Calculated properties

With GGA-PBEsol, we obtain for non-polar orthorhombic (Pbcn) HfO2 with Ce on 12.5% of the cation sites, with the dopants filling adjacent cation planes in turn, normal to the polar phase's c axis (Hf₂₈Ce₄O₆₄ cell at its equilibrium lattice parameters) a shortest pseudocubic lattice parameter of 4.992 Å, an intermediate pseudocubic lattice parameter of 5.224 Å and a longest edge of the pseudocubic cell of 5.681 Å.
With r2SCAN+rVV10, we obtain for antipolar orthorhombic (Pbca) HfO2 with Ce on 6.25% of the cation sites (clamped to the polar phase's (111) plane at +1% biaxial strain, in its own lowest orientation, one quasi-random Hf30Ce2O64 cell) (remark: not checked against measurements) a shortest pseudocubic lattice parameter of 5.056 Å, an intermediate pseudocubic lattice parameter of 5.091 Å and a longest edge of the pseudocubic cell of 5.261 Å.
With r2SCAN+rVV10, we obtain for non-polar orthorhombic (Pbcn) HfO2 with Ca on 3.12% of the cation sites, compensating vacancies on 1.56% of the O sites and uncompensated vacancies on 1.56% of the O sites (zero external stress, random alloy modelled by one Hf₃₁CaO₆₂ SQS) (remark: not checked against measurements) a shortest pseudocubic lattice parameter of 4.923 Å, an intermediate pseudocubic lattice parameter of 5.198 Å and a longest edge of the pseudocubic cell of 5.679 Å.
Calculations on ZrO₂ in the antipolar Pbca structure, dual-substituted on the cation sublattice with 3.12% Y and 3.12% Nb (zero external stress, random alloy modelled by one Zr₃₀YNbO₆₄ SQS) with GGA-PBEsol (remark: not checked against measurements) yield a shortest pseudocubic lattice parameter of 5.025 Å, an intermediate pseudocubic lattice parameter of 5.075 Å and a longest edge of the pseudocubic cell of 5.250 Å.
With r²SCAN, we obtain for tetragonal (P42/nmc) HfO2 with Mg on 6.25% of the cation sites and compensating vacancies on 3.12% of the O sites (clamped to the polar phase's (111) plane at +2% biaxial strain, in its own lowest orientation, one quasi-random Hf30Mg2O62 cell) (remark: not checked against measurements; the tetragonal cell is distorted, and is tetragonal only on average) a shortest pseudocubic lattice parameter of 5.087 Å, an intermediate pseudocubic lattice parameter of 5.094 Å and a longest edge of the pseudocubic cell of 5.187 Å.
Calculations on Ce-doped polar orthorhombic Hf₀.₅Zr₀.₅O₂ (Pca2₁) with Ce on 6.25% of cation sites (εxx = εyy = -1% referred to the polar phase's (001) plane, this phase's own lowest-energy orientation, one SQS realization, Hf₁₅Zr₁₅Ce₂O₆₄) with LDA (remark: not checked against measurements) yield a shortest pseudocubic lattice parameter of 4.974 Å, an intermediate pseudocubic lattice parameter of 5.080 Å and a longest edge of the pseudocubic cell of 5.163 Å.
Calculations on HfO₂:Al (6.25 cat%) in the monoclinic P21/c phase with compensating V_O on 1.56% of sites (εxx = εyy = +2% referred to the polar phase's (111) plane, this phase's own lowest-energy orientation, one SQS realization, Hf₃₀Al₂O₆₃) with r2SCAN+rVV10 (remark: not checked against measurements) yield a shortest pseudocubic lattice parameter of 4.929 Å, an intermediate pseudocubic lattice parameter of 5.095 Å and a longest edge of the pseudocubic cell of 5.257 Å.
Calculations on Hf₀.₅Zr₀.₅O₂:Ga (6.25 cat%) in the monoclinic P21/c phase with compensating V_O on 1.56% of sites (εxx = εyy = -1% referred to the polar phase's (111) plane, this phase's own lowest-energy orientation, one SQS realization, Hf₁₅Zr₁₅Ga₂O₆₃) with r²SCAN (remark: not checked against measurements; the monoclinic phase is strongly distorted) yield a shortest pseudocubic lattice parameter of 5.065 Å, an intermediate pseudocubic lattice parameter of 5.149 Å and a longest edge of the pseudocubic cell of 5.370 Å.
Calculations on tantalum- and nitrogen-doped HfO₂ in the nonpolar Pbcn o-phase (6.25% of cation sites and 3.12% of anion sites, respectively) (zero external stress, random alloy modelled by one Hf₃₀Ta₂O₆₂N₂ SQS) with GGA-PBEsol (remark: not checked against measurements) yield a shortest pseudocubic lattice parameter of 4.897 Å, an intermediate pseudocubic lattice parameter of 5.190 Å and a longest edge of the pseudocubic cell of 5.715 Å.
Calculations on aluminum–silicon co-doped tetragonal HfO₂ (P42/nmc), on 6.25% and 3.12% of cation sites respectively, with 1.56% of O sites vacant as compensation (zero external stress, random alloy modelled by one Hf₂₉Al₂SiO₆₃ SQS) with HSE06 (remark: not checked against measurements; the tetragonal cell is distorted, and is tetragonal only on average) yield a shortest pseudocubic lattice parameter of 5.036 Å, an intermediate pseudocubic lattice parameter of 5.058 Å and a longest edge of the pseudocubic cell of 5.193 Å.
Calculations on non-polar orthorhombic (Pbcn) HfO2 with La on 6.25% of the cation sites, Al on 6.25% of the cation sites and compensating vacancies on 3.12% of the O sites (stress-free, one quasi-random Hf28La2Al2O62 cell) with r²SCAN (remark: not checked against measurements) yield a shortest pseudocubic lattice parameter of 4.939 Å, an intermediate pseudocubic lattice parameter of 5.229 Å and a longest edge of the pseudocubic cell of 5.683 Å.
With r2SCAN+rVV10, we obtain for tetragonal (P42/nmc) Hf0.5Zr0.5O2 with Mn on 3.12% of the cation sites and compensating vacancies on 1.56% of the O sites (stress-free, one quasi-random Zr16Hf15MnO63 cell) (remark: not checked against measurements) a shortest pseudocubic lattice parameter of 5.068 Å, an intermediate pseudocubic lattice parameter of 5.068 Å and a longest edge of the pseudocubic cell of 5.176 Å.